First-principles data

Calculations on scheelite-type YVO4 [I41/a] with RS-DDH yield a calculated band-gap energy of 4.8 eV. Experiment gives YVO4 (I41/amd) a band gap of 3.5 eV.
Calculations on MoH3F3 [R3m] (at 12 GPa) with GW (G0W0@PBE) yield a calculated band-gap energy of 4.8 eV.